DFT results

Calculations on P on Si's site next to a vacancy of Si in zinc-blende SiGe (F-43m) (an ordered alloy, net spin 2 μB at charge -1 and 1 μB at charge -2) with HISS (remark: the same atoms are lower as another defect; the spin is unsure; from an extrapolated curve; such barriers missed their lab check, and real ones can be far lower) yield a classical thermal barrier for electron capture from the 1D configuration-coordinate model, starting charge state -1 of 0.00 eV and a ΔE_b for hole capture, q = -2 (classical, from potential energy curves along the configuration coordinate) of 1.36 eV. Calculations on Si incorporated on the La sublattice in A-La2O3 (total magnetic moment 1 μB for q = 0 and 0 μB for q = -1, metastable configuration at q = 0) with HISS (remark: one charge is never the lowest (negative U); the host also self-traps holes; such barriers missed their lab check, and real ones can be far lower) yield a ΔE_b for hole capture, q = -1 (classical, from potential energy curves along the configuration coordinate) of 1.55 eV and a Marcus barrier for hole capture in charge state -1 of 1.37 eV.